First-principles data

Q: What does DD-RSH-CAM give for a carbon-site vacancy in AlScCO (space group P63mc)?
A: The double donor level (+1/+2) above E_v is 1.97 eV and the double donor level (+1/+2) below E_c is 0.52 eV.